formula; symmetry; system; method; calculated maximum gap around the Fermi energy [eV]; calculated E_LUMO − E_HOMO [eV]
trigonal KNaTiF6; P312; K_i^{0} center, periodic cell with 27 atoms; DFT-PBEsol; 5.263; 0.000
orthorhombic ordered ZnS0.25Se0.75; Amm2; Te_S center, doped with 25% tellurium; DFT-r2SCAN; 1.859; 1.859